Computed values

mercury tungstate (P2/c) by DFT (r2SCAN) → effective hole mass m$_h$* along the direction of largest mass 3.80 m_e, vertical energy spacing from the valence band edge to the next band below 0.35 eV, minimum CB to CB+1 separation ΔE$_{min}$ around the CBM 0.45 eV, minimum energy spacing between the highest and second-highest valence bands near the band edge 0.20 eV, larger of the average electron and hole effective masses 1.14 m_e, ⟨m*⟩(heavier carrier)/⟨m*⟩(lighter carrier) 1.07
MoAsTe$_2$ (P$\bar{3}$m1) by DFT (r2SCAN) (remark: or more) → effective hole mass m$_h$* along the direction of largest mass 50 m_e
ThNI (R-3m) by r²SCAN+rVV10 (remark: or more) → effective hole mass m$_h$* along the direction of largest mass 50 m_e
ReAlSi (Ibam) by r²SCAN+rVV10 → effective hole mass m$_h$* along the direction of largest mass 8.72 m_e, vertical energy spacing from the valence band edge to the next band below 0.87 eV, minimum CB to CB+1 separation ΔE$_{min}$ around the CBM 0.21 eV, minimum energy spacing between the highest and second-highest valence bands near the band edge 0.77 eV, larger of the average electron and hole effective masses 0.54 m_e, contrast in directionality between electrons and holes 26.4
strontium zinc tantalate (P$\bar{3}$m1) by DFT (r2SCAN) → effective hole mass m$_h$* along the direction of largest mass 1.02 m_e, vertical energy spacing from the valence band edge to the next band below 0.05 eV, minimum CB to CB+1 separation ΔE$_{min}$ around the CBM 0.14 eV, minimum energy spacing between the highest and second-highest valence bands near the band edge 0.00 eV
Ag$_2$SrGeS$_4$ (I222) by DFT (r2SCAN) → effective hole mass m$_h$* along the direction of largest mass 0.886 m_e, vertical energy spacing from the valence band edge to the next band below 1.89 eV
magnesium orthotellurate (R$\bar{3}$) by DFT (r2SCAN) → effective hole mass m$_h$* along the direction of largest mass 6.70 m_e, vertical energy spacing from the valence band edge to the next band below 0.18 eV, minimum CB to CB+1 separation ΔE$_{min}$ around the CBM 1.52 eV, minimum energy spacing between the highest and second-highest valence bands near the band edge 0.12 eV, magnitude of the exchange splitting of the conduction band edge 0.00 eV, energy separation between the VBM and the opposite-spin valence band edge 0.00 eV
ThFeAsN (P4/nmm) by DFT (r2SCAN) → effective hole mass m$_h$* along the direction of largest mass 13.82 m_e, vertical energy spacing from the valence band edge to the next band below 0.83 eV, minimum CB to CB+1 separation ΔE$_{min}$ around the CBM 0.29 eV, minimum energy spacing between the highest and second-highest valence bands near the band edge 0.66 eV
Tl$_2$CaO$_2$ (P$\bar{3}$m1) by DFT (r2SCAN) → effective hole mass m$_h$* along the direction of largest mass 3.06 m_e, DOS effective mass m$_d$* for holes 8.28 m_e, vertical energy spacing from the valence band edge to the next band below 0.94 eV, minimum energy spacing between the highest and second-highest valence bands near the band edge 0.34 eV
Tl$_2$PbMo$_2$O$_8$ (R$\bar{3}$m) by DFT (r2SCAN) → effective hole mass m$_h$* along the direction of largest mass 3.86 m_e, vertical energy spacing from the valence band edge to the next band below 0.88 eV, minimum CB to CB+1 separation ΔE$_{min}$ around the CBM 0.00 eV, minimum energy spacing between the highest and second-highest valence bands near the band edge 0.16 eV
SrMnZnAs$_2$ (P3m1) by DFT (r2SCAN) → effective hole mass m$_h$* along the direction of largest mass 0.82 m_e, vertical energy spacing from the valence band edge to the next band below 0.28 eV, minimum CB to CB+1 separation ΔE$_{min}$ around the CBM 0.21 eV, minimum energy spacing between the highest and second-highest valence bands near the band edge 0.22 eV
SrBeI$_4$ (I4$_1$/a) by r²SCAN+rVV10 → effective hole mass m$_h$* along the direction of largest mass 7.62 m_e, vertical energy spacing from the valence band edge to the next band below 0.00 eV, minimum CB to CB+1 separation ΔE$_{min}$ around the CBM 0.48 eV, minimum energy spacing between the highest and second-highest valence bands near the band edge 0.00 eV, magnitude of the exchange splitting of the conduction band edge 0.00 eV, energy separation between the VBM and the opposite-spin valence band edge 0.00 eV
CsTlGe$_2$I$_6$ (R3) by r²SCAN+rVV10 → effective hole mass m$_h$* along the direction of largest mass 0.18 m_e, vertical energy spacing from the valence band edge to the next band below 1.19 eV, minimum CB to CB+1 separation ΔE$_{min}$ around the CBM 0.10 eV, minimum energy spacing between the highest and second-highest valence bands near the band edge 1.10 eV
LiBaP (P2$_1$3) by r²SCAN+rVV10 → effective hole mass m$_h$* along the direction of largest mass 1.23 m_e, vertical energy spacing from the valence band edge to the next band below 0.00 eV, minimum CB to CB+1 separation ΔE$_{min}$ around the CBM 0.00 eV, minimum energy spacing between the highest and second-highest valence bands near the band edge 0.00 eV, p-type N$_v$*K* 6.2
SrCu$_2$GeSe$_4$ (Ama2) by DFT (r2SCAN) → effective hole mass m$_h$* along the direction of largest mass 3.904 m_e, vertical energy spacing from the valence band edge to the next band below 0.42 eV
CaAl$_2$C$_2$ (P$\bar{3}$m1) by DFT (r2SCAN) → effective hole mass m$_h$* along the direction of largest mass 1.22 m_e, DOS effective mass m$_d$* for holes 1.70 m_e, vertical energy spacing from the valence band edge to the next band below 0.00 eV, minimum energy spacing between the highest and second-highest valence bands near the band edge 0.00 eV, limited electron density-of-states effective mass 1.32 m_e